ordered Zn$_{0.75}$Hg$_{0.25}$S$_{0.5}$Te$_{0.5}$ [No. 156] | Stillinger-Weber (force field) (remark: doubtful: the cell and its end members may not have kept one structure) | mixing enthalpy with respect to P3m1 Zn$_2$STe and P3m1 Hg$_2$STe -0.825 meV/atom
ZnHgSTe [P3m1] | DFT-PBEsol (remark: doubtful: the cell and its end members may not have kept one structure) | mixing enthalpy with respect to P3m1 Zn$_2$STe and P3m1 Hg$_2$STe -6.336 meV/atom
ZnHg3S2Te2 [P3m1] | Stillinger-Weber (force field) (remark: doubtful: the cell and its end members may not have kept one structure) | mixing enthalpy with respect to P3m1 Zn$_2$STe and P3m1 Hg$_2$STe -4.101 meV/atom